crystal	system	functional	remark	result
Ni(111) with adsorbed CH3C(O)NCH	-	rev-vdW-DF2	-	smallest bond length between C of the adsorbate and Ni of the surface 1.85 angstrom; smallest bond length between N of the adsorbate and Ni of the surface 1.96 angstrom; smallest bond length between O of the adsorbate and Ni of the surface 2.04 angstrom; r_max(C–H), adsorbate-internal bonds 1.10 angstrom; C–N bond length in the adsorbate 1.38 angstrom; internal C-C bond length of the adsorbate 1.49 angstrom
dicobalt hexacarbonyl tert-butylacetylene adsorbed on bare NiSi(010), in the setting Pnma, whose b is the shortest axis	coverage 0.44 per nm², intact	rev-vdW-DF2	partly dissociated, with a bond stretched by over 18%; the thin slab distorts; the surface is metastable, as it has a lower form; a bond of the surface opens	shortest C_ads–Ni_surf bond distance 1.87 angstrom
Cr(CO)6 on the bare NiAl(110) surface	intact molecule, surface coverage 1.08 nm^-2	vdW-DF2	at best metastable, as a reacted form is lower in r2SCAN+rVV10	shortest C_ads–Ni_surf bond distance 1.92 angstrom
CH3CH(CH3)NCHCNC(CH2)CH3 on Ni-terminated δ-Ni2Si(100), axes b < a < c	-	rev-vdW-DF2	-	smallest bond length between C of the adsorbate and Ni of the surface 1.86 angstrom; smallest bond length between N of the adsorbate and Ni of the surface 1.97 angstrom; maximum C-C bond length within the adsorbate 1.53 angstrom; r_max(C–N), adsorbate-internal bonds 1.50 angstrom